Crystal	Symmetry	System	Theory	Remark	Result
GeTi3O8	Immm	neutral Ti-site vacancy (site 1 of 2), 36-atom supercell	PBEsol	-	mean outward shift of the defect site's first shell of neighbours 0.149 Å; largest shift of a host atom 0.207 Å
Cu2As (001)	P4/nmm	film 11.9 angstroms in thickness	PBE+D3(BJ)	-	computed band gap 0.00 eV
ordered SrHf0.5Zr0.5O3	P2_1/c	-	HSE06@PBE	-	computed smallest direct gap 5.802 eV
ordered Ga0.5Al0.5As (11-20)	R3m	film 6.0 angstroms in thickness	PBEsol	-	computed smallest direct gap 0.367 eV
In2AlPAs2	Cm	-	PBEsol+D3(BJ)	-	electron effective mass 0.04 electron masses
AlB2	-	(11-20)-oriented film, thickness ≈ 8 Å, Mg substituted for the outermost Al	LDA	-	work function 4.46 eV
Sn2PbSeTe2	P3m1	-	HSE06	-	computed widest gap near the Fermi level 0.313 eV; computed gap between filled and empty levels 0.313 eV
ordered Sn0.1Ge0.9	R3m	-	vdW-DF-cx	-	density of states within about 0.4 eV of the Fermi level 0.056 states/eV per atom
MnP-type CrP (100)	-	film 5.3 angstroms in thickness	r²SCAN	doubtful: it includes the strain energy of another functional's geometry	surface energy 2.69 J/m²
AgCu2Sn	P2_1/m	-	PBE	-	shortest distance between two atoms 2.613 Å
Y2Al3InN6	C2/m	-	PBEsol	-	volume 11.0 Å³ per atom
CsBiF6	R-3	-	HSE06@PBE	-	computed band gap 5.35 eV
alpha-quartz GeO2	P3121	N substituting for O, 1 in 18	PBE+D3	-	net spin moment of the cell 1 μB; largest spin moment on one atom 0.780 μB
SnSiO4	Cmmm	(010) surface, 12.9 Å film	LDA	doubtful: it includes the strain energy of another functional's geometry	surface energy 1.50 J/m²
zinc-blende Si0.5Ge0.5 (110)	-	21.8 Å slab, dangling bonds saturated with H	HSE06@PBE	-	ionization energy 4.74 eV
TaW2	Fmmm	(001) surface, 6.7 Å film	LDA	doubtful: it includes the strain energy of another functional's geometry	surface energy 3.77 J/m²